| Formula | Space group | Method | Softest optical mode frequency at q = 0 (negative if unstable) [cm^-1] |
|---|---|---|---|
| GeSb$_2$S$_4$ | R$\bar{3}$m, No. 166 | rVV10 | -44.93 |